First-principles data

Ca$_{3}$PbS$_{4}$ (space group P4/mmm); mBJ; orientationally averaged effective hole mass (harmonic average): 0.229 m0
CsKSe (space group P4$_{2}$/mmc); MACE-MPA-0 (machine-learned potential); average volume per atom: 47 Å^3/atom
Ba$_{2}$CuAl$_{7}$ (space group P$\bar{4}$m2); SevenNet-0 (machine-learned potential); lowest optical phonon frequency at Γ (imaginary shown as negative): -41.73 1/cm
InPS2Se2 (space group C2); vdW-DF-C09 (remark: doubtful: it includes the strain energy of another functional's geometry); E$_{f}$: -0.4 eV atom⁻¹